First-principles data

## α-cristobalite SiO₂(101) surface with 4.9 single silanol groups per nm², band of the C-H stretch of CH2 bonded to two C (mixed with the symmetric C-H stretch of CH2 bonded to two C; one mode per cell) at the reacting site after the step O-H* + Ir(MeCp)(chd) → O-Ir(chd)* + MeCpH (chd = 1,3-cyclohexadiene), 1.6 nm² cell
r2SCAN+rVV10 results
remark: the product may have lower forms
bond length averaged over the stretching bonds: 1.097 Å
Cartesian interatomic force constant along the bond: 28.7 eV/Å²
share of the assigned vibration in the band: 63 %